- rutile-type RhO2: r2SCAN+rVV10//rev-vdW-DF2 (remark: not checked against measurements; open d shells are described poorly without a U) harmonic-phonon reaction free energy for formation from solid Rh and O2 gas (200 °C, 1 bar) -0.681 eV atom⁻¹, harmonic-phonon reaction free energy for formation from solid Rh and O2 gas (300 °C, 1 bar) -0.617 eV atom⁻¹, harmonic-phonon reaction free energy for formation from solid Rh and O2 gas (400 °C, 1 bar) -0.552 eV atom⁻¹
- alpha-AlF3 in R-3c: optB88-vdW//rev-vdW-DF2 (remark: not checked against measurements) harmonic-phonon reaction free energy for formation from solid Al and F2 gas (200 °C, 1 bar) -3.445 eV atom⁻¹, harmonic-phonon reaction free energy for formation from solid Al and F2 gas (300 °C, 1 bar) -3.379 eV atom⁻¹, harmonic-phonon reaction free energy for formation from solid Al and F2 gas (400 °C, 1 bar) -3.313 eV atom⁻¹
- B27-TiB: optB88-vdW//rev-vdW-DF2 (remark: not checked against measurements) Gibbs free energy of formation at 200 °C (harmonic approximation) -0.817 eV atom⁻¹, Gibbs free energy of formation at 300 °C (harmonic approximation) -0.813 eV atom⁻¹, Gibbs free energy of formation at 400 °C (harmonic approximation) -0.810 eV atom⁻¹
- D022 Al3Ta in I4/mmm: optB88-vdW//rev-vdW-DF2 (remark: not checked against measurements) Gibbs free energy of formation at 200 °C (harmonic approximation) -0.283 eV atom⁻¹, Gibbs free energy of formation at 300 °C (harmonic approximation) -0.275 eV atom⁻¹, Gibbs free energy of formation at 400 °C (harmonic approximation) -0.268 eV atom⁻¹
- Magnéli phase Ti4O7: RPBE//rev-vdW-DF2 (remark: not checked against measurements; open d shells are described poorly without a U) harmonic-phonon reaction free energy for formation from solid Ti and O2 gas (200 °C, 1 bar) -2.484 eV atom⁻¹, harmonic-phonon reaction free energy for formation from solid Ti and O2 gas (300 °C, 1 bar) -2.425 eV atom⁻¹, harmonic-phonon reaction free energy for formation from solid Ti and O2 gas (400 °C, 1 bar) -2.367 eV atom⁻¹
- α-Al2O3 in R-3c: optB88-vdW//rev-vdW-DF2 (remark: not checked against measurements) harmonic-phonon reaction free energy for formation from solid Al and O2 gas (200 °C, 1 bar) -3.009 eV atom⁻¹, harmonic-phonon reaction free energy for formation from solid Al and O2 gas (300 °C, 1 bar) -2.945 eV atom⁻¹, harmonic-phonon reaction free energy for formation from solid Al and O2 gas (400 °C, 1 bar) -2.881 eV atom⁻¹
- Nb3Cl8 in P-3m1: optB88-vdW//rev-vdW-DF2 (remark: not checked against measurements; open d shells are described poorly without a U) harmonic-phonon reaction free energy for formation from solid Nb and Cl2 gas (200 °C, 1 bar) -1.244 eV atom⁻¹, harmonic-phonon reaction free energy for formation from solid Nb and Cl2 gas (300 °C, 1 bar) -1.181 eV atom⁻¹, harmonic-phonon reaction free energy for formation from solid Nb and Cl2 gas (400 °C, 1 bar) -1.119 eV atom⁻¹
- monoclinic CuF2 in P2_1/c: RPBE//rev-vdW-DF2 (remark: not checked against measurements; open d shells are described poorly without a U) harmonic-phonon reaction free energy for formation from solid Cu and F2 gas (200 °C, 1 bar) -1.172 eV atom⁻¹, harmonic-phonon reaction free energy for formation from solid Cu and F2 gas (300 °C, 1 bar) -1.121 eV atom⁻¹, harmonic-phonon reaction free energy for formation from solid Cu and F2 gas (400 °C, 1 bar) -1.070 eV atom⁻¹
- ZnI2 in I4_1/acd: optB88-vdW//rev-vdW-DF2 (remark: not checked against measurements) harmonic-phonon reaction free energy for formation from solid Zn and I2 gas (200 °C, 1 bar) -0.649 eV atom⁻¹, harmonic-phonon reaction free energy for formation from solid Zn and I2 gas (300 °C, 1 bar) -0.598 eV atom⁻¹, harmonic-phonon reaction free energy for formation from solid Zn and I2 gas (400 °C, 1 bar) -0.548 eV atom⁻¹
- tetragonal WSi2 in I4/mmm: RPBE//rev-vdW-DF2 (remark: not checked against measurements) Gibbs free energy of formation at 200 °C (harmonic approximation) -0.299 eV atom⁻¹, Gibbs free energy of formation at 300 °C (harmonic approximation) -0.298 eV atom⁻¹, Gibbs free energy of formation at 400 °C (harmonic approximation) -0.296 eV atom⁻¹
- WF6 in Pnma: optB88-vdW//rev-vdW-DF2 (remark: not checked against measurements; has imaginary modes) harmonic-phonon reaction free energy for formation from solid W and F2 gas (200 °C, 1 bar) -2.524 eV atom⁻¹, harmonic-phonon reaction free energy for formation from solid W and F2 gas (300 °C, 1 bar) -2.462 eV atom⁻¹, harmonic-phonon reaction free energy for formation from solid W and F2 gas (400 °C, 1 bar) -2.402 eV atom⁻¹
- trigonal V6C5: RPBE//rev-vdW-DF2 (remark: not checked against measurements) Gibbs free energy of formation at 200 °C (harmonic approximation) -0.536 eV atom⁻¹, Gibbs free energy of formation at 300 °C (harmonic approximation) -0.530 eV atom⁻¹, Gibbs free energy of formation at 400 °C (harmonic approximation) -0.524 eV atom⁻¹
- Co3B in Pnma: r2SCAN+rVV10//rev-vdW-DF2 (remark: not checked against measurements) Gibbs free energy of formation at 200 °C (harmonic approximation) -0.149 eV atom⁻¹, Gibbs free energy of formation at 300 °C (harmonic approximation) -0.150 eV atom⁻¹, Gibbs free energy of formation at 400 °C (harmonic approximation) -0.151 eV atom⁻¹
- NiSi2 in Fm-3m: rev-vdW-DF2 (remark: not checked against measurements) Gibbs free energy of formation at 200 °C (harmonic approximation) -0.329 eV atom⁻¹, Gibbs free energy of formation at 300 °C (harmonic approximation) -0.330 eV atom⁻¹, Gibbs free energy of formation at 400 °C (harmonic approximation) -0.331 eV atom⁻¹
- IrP2 in P21/c: r2SCAN+rVV10//rev-vdW-DF2 (remark: not checked against measurements) ΔGf at T = 200 °C (harmonic, reference states: solid Ir, black P) -0.789 eV atom⁻¹, ΔGf at T = 300 °C (harmonic, reference states: solid Ir, black P) -0.782 eV atom⁻¹, ΔGf at T = 400 °C (harmonic, reference states: solid Ir, black P) -0.774 eV atom⁻¹
- PdAl2 in Fm-3m: r2SCAN+rVV10//rev-vdW-DF2 (remark: not checked against measurements; counts from a falsely ferromagnetic state of an element) Gibbs free energy of formation at 200 °C (harmonic approximation) -0.603 eV atom⁻¹, Gibbs free energy of formation at 300 °C (harmonic approximation) -0.601 eV atom⁻¹, Gibbs free energy of formation at 400 °C (harmonic approximation) -0.599 eV atom⁻¹
- Ni5P2 in P63cm: r2SCAN+rVV10//rev-vdW-DF2 (remark: not checked against measurements; has imaginary modes) ΔGf at T = 200 °C (harmonic, reference states: solid Ni, black P) -0.482 eV atom⁻¹, ΔGf at T = 300 °C (harmonic, reference states: solid Ni, black P) -0.485 eV atom⁻¹, ΔGf at T = 400 °C (harmonic, reference states: solid Ni, black P) -0.488 eV atom⁻¹
- VCl2 in C2/m: RPBE//rev-vdW-DF2 (remark: not checked against measurements; open d shells are described poorly without a U) harmonic-phonon reaction free energy for formation from solid V and Cl2 gas (200 °C, 1 bar) -0.864 eV atom⁻¹, harmonic-phonon reaction free energy for formation from solid V and Cl2 gas (300 °C, 1 bar) -0.809 eV atom⁻¹, harmonic-phonon reaction free energy for formation from solid V and Cl2 gas (400 °C, 1 bar) -0.755 eV atom⁻¹
- B1 ZrC: RPBE//rev-vdW-DF2 (remark: not checked against measurements) Gibbs free energy of formation at 200 °C (harmonic approximation) -0.844 eV atom⁻¹, Gibbs free energy of formation at 300 °C (harmonic approximation) -0.839 eV atom⁻¹, Gibbs free energy of formation at 400 °C (harmonic approximation) -0.835 eV atom⁻¹
- Ni3B in Pnma: rev-vdW-DF2 (remark: not checked against measurements) Gibbs free energy of formation at 200 °C (harmonic approximation) -0.276 eV atom⁻¹, Gibbs free energy of formation at 300 °C (harmonic approximation) -0.278 eV atom⁻¹, Gibbs free energy of formation at 400 °C (harmonic approximation) -0.280 eV atom⁻¹
- WCl2 in Cmce: optB88-vdW//rev-vdW-DF2 (remark: not checked against measurements) harmonic-phonon reaction free energy for formation from solid W and Cl2 gas (200 °C, 1 bar) -0.646 eV atom⁻¹, harmonic-phonon reaction free energy for formation from solid W and Cl2 gas (300 °C, 1 bar) -0.592 eV atom⁻¹, harmonic-phonon reaction free energy for formation from solid W and Cl2 gas (400 °C, 1 bar) -0.540 eV atom⁻¹
- V4P3 in Cmcm: RPBE//rev-vdW-DF2 (remark: not checked against measurements) ΔGf at T = 200 °C (harmonic, reference states: solid V, black P) -0.805 eV atom⁻¹, ΔGf at T = 300 °C (harmonic, reference states: solid V, black P) -0.797 eV atom⁻¹, ΔGf at T = 400 °C (harmonic, reference states: solid V, black P) -0.789 eV atom⁻¹
- Ti7Br16 in Pnnm: optB88-vdW//rev-vdW-DF2 (remark: not checked against measurements; has imaginary modes; open d shells are described poorly without a U) harmonic-phonon reaction free energy for formation from solid Ti and Br2 gas (200 °C, 1 bar) -1.203 eV atom⁻¹, harmonic-phonon reaction free energy for formation from solid Ti and Br2 gas (300 °C, 1 bar) -1.146 eV atom⁻¹, harmonic-phonon reaction free energy for formation from solid Ti and Br2 gas (400 °C, 1 bar) -1.089 eV atom⁻¹